r2SCAN+rVV10 gives a surface Ge atom (bonded to 4 Ge, and to Al of the adsorbate; 1.6 Å below the adsorbate-free surface's top heavy atom) beside intact adsorbed AlMe3 on bare (100)-oriented germanium surface with asymmetric dimers in a primitive (2×2) pattern (coverage = 0.78/nm2) (remark: at best metastable, as a reacted form is lower) a min. Ge-Ge bond distance of 2.48 Å, a longest Ge–Ge bond length of 2.60 Å and a Ge(surface)-Al(adsorbate) bond distance of 2.69 Å.